[DFT (PBE)] CoFe3Ni2Sn6 (Cmmm): mean distance from Ni to its 10 nearest neighbours = 2.649 Å